Zn2GeSiP4 in I-4 was studied in r2SCAN+rVV10, where its crystal density equals 3.84 g/cm³, its decomposition energy (negative if stable) equals 0 meV per atom and its cohesive energy per atom equals 3.64 eV atom⁻¹.

Within DFT-PBEsol, ScSi₃ in Cmcm, orthorhombic is found to have a crystal density of 3.33 g/cm³, a decomposition energy (negative if stable) of 20 meV per atom and a DOS at EF of 0.32 per eV per atom.

Within DFT-r2SCAN, In₂Se₂S in Cc, monoclinic is found to have a crystal density of 4.79 g/cm³, a decomposition energy (negative if stable) of 25 meV per atom and a cohesive energy per atom of 3.25 eV atom⁻¹.

Within DFT-r2SCAN, Nb5Se4 in I4/m is found to have a crystal density of 7.60 g/cm³, a decomposition energy (negative if stable) of 12 meV per atom, a cohesive energy per atom of 5.50 eV atom⁻¹ and a DOS at EF of 0.53 per eV per atom.

Within r2SCAN+rVV10, CaGe₃Se₄ in Pm, monoclinic is found to have a crystal density of 4.94 g/cm³, a decomposition energy (negative if stable) of 65 meV per atom and a cohesive energy per atom of 3.85 eV atom⁻¹.

Zn₂Mn₆CN in P4/mmm, tetragonal was studied in DFT-r2SCAN, where its crystal density equals 6.42 g/cm³, its decomposition energy (negative if stable) equals -7 meV per atom, its cohesive energy per atom equals 3.72 eV atom⁻¹ and its DOS at EF equals 0.36 per eV per atom.

Within DFT-r2SCAN, NpCoPt in Imma is found to have a crystal density of 15.61 g/cm³, a decomposition energy (negative if stable) of 178 meV per atom, a cohesive energy per atom of 5.46 eV atom⁻¹ and a DOS at EF of 0.96 per eV per atom.

Zr₂₇MnTe₂₆ in P6̄m2, hexagonal (spin polarisation off) was studied in DFT-r2SCAN, where its crystal density equals 7.42 g/cm³, its cohesive energy per atom equals 4.92 eV atom⁻¹ and its DOS at EF equals 0.472 per eV per atom.

Within r2SCAN+rVV10, Bi₃LaSe₆ in P2₁/m, monoclinic is found to have a crystal density of 7.04 g/cm³, a decomposition energy (negative if stable) of 3 meV per atom and a cohesive energy per atom of 3.72 eV atom⁻¹.

Within DFT-r2SCAN, InScTe₃ in Cmc2₁, orthorhombic is found to have a crystal density of 5.24 g/cm³, a decomposition energy (negative if stable) of 16 meV per atom and a cohesive energy per atom of 3.58 eV atom⁻¹.

Within DFT-r2SCAN, Mg4(CN2)N2 in Pnma is found to have a crystal density of 2.74 g/cm³, a decomposition energy (negative if stable) of 77 meV per atom and a cohesive energy per atom of 4.51 eV atom⁻¹.

AlMg₄Sc₃ in P4mm, tetragonal was studied in DFT-r2SCAN, where its crystal density equals 2.44 g/cm³, its decomposition energy (negative if stable) equals 21 meV per atom, its cohesive energy per atom equals 2.96 eV atom⁻¹ and its DOS at EF equals 0.49 per eV per atom.

Within DFT-r2SCAN, LaNi4Zn8 in I4/mmm is found to have a crystal density of 8.04 g/cm³, a decomposition energy (negative if stable) of 42 meV per atom, a cohesive energy per atom of 2.91 eV atom⁻¹ and a DOS at EF of 0.61 per eV per atom.

HgCu₂SiTeS₃ in Cm, monoclinic was studied in DFT-r2SCAN, where its crystal density equals 5.66 g/cm³, its decomposition energy (negative if stable) equals 91 meV per atom and its cohesive energy per atom equals 3.38 eV atom⁻¹.

LuBi3O6 in R-3 was studied in DFT-r2SCAN, where its crystal density equals 8.83 g/cm³, its decomposition energy (negative if stable) equals 67 meV per atom and its cohesive energy per atom equals 4.68 eV atom⁻¹.

Within r2SCAN+rVV10, olivine-type Cd2GeO4 in Pnma is found to have a crystal density of 6.30 g/cm³, a decomposition energy (negative if stable) of -14 meV per atom and a cohesive energy per atom of 4.16 eV atom⁻¹. In experiments on it, the density is 6.4 g/cm³ (olivine, direct density measurement).